clean Ir(111) surface, surface Ir atom (bonded to 9 Ir, and to Cl and Nb of the adsorbate; 0.1 Å above the adsorbate-free surface's top heavy atom; one of 2 alike) beside intact adsorbed NbCl5, adsorbed at a surface density of 0.98 × 10¹⁴ per cm² | RPBE ΔSCF on r²SCAN+rVV10 geometries (remark: its lab check passed, but had no case like this) | Ir 4f7/2 binding energy (referenced to the Fermi level, calibrated to one measured line): 60.56 eV | Ir 4f7/2 binding energy shift relative to the substrate peak: -0.25 eV